Simulation summary

With vdW-DF3-opt1, we obtain for cubic ReSTe [F4̄3m, cubic] (remark: doubtful: the gap is so narrow that the bands may be crossed or inverted) a calculated band gap of 0.08 eV.